Calculated properties

HSE06 on r2SCAN+rVV10 geometries gives a free-standing (100) film of 6 cation layers cut from antipolar orthorhombic (Pbca) Hf0.5Zr0.5O2 (indexed on a 10.0 × 5.2 × 5.1 Å cell, Hf and Zr in alternate planes, with 1 HF taken up on each face per 27 Å² cell) (remark: not checked against measurements; sensitive to the arrangement of H; the k-mesh can miss a band edge) an ionisation energy (mean of both faces) of 8.91 eV, an electron affinity (mean of both faces) of 3.27 eV and a calculated band gap (counting any surface states) of 5.63 eV.